Simulation summary

| formula | symmetry | theory | remark | maximum imaginary frequency in the phonon spectrum (given as negative) [cm-1] | phonon cut-off frequency ν_max [cm-1] | highest zone-center longitudinal optical phonon frequency [cm-1] |
|---|---|---|---|---|---|---|
| K6Si2OS6 | P21/c, monoclinic | r2SCAN+rVV10 | has imaginary modes | -36 | 1094 | 1094 |